First-principles data

| Crystal | Space group | Case | Method | Result | experiment |
|---|---|---|---|---|---|
| rock-salt NaF | Fm-3m | - | GGA-PBEsol | highest Γ-point phonon frequency of the simulation cell 284.8 cm⁻¹ | - |
| ZnO | - | +1% equibiaxial strain in (0001) | MACE-MPA-0 (machine-learned potential) | strain energy 1.618 meV/atom; average in-plane stress (tensile positive) 2.064 GPa | - |
| InP | - | - | TPSS | CBM effective mass 0.05 m_e | electron mass 0.08 m_e (cubic) |
| AlN | - | -1% equibiaxial strain in (0001) | DFT-LDA | CBM effective mass 0.31 m_e | - |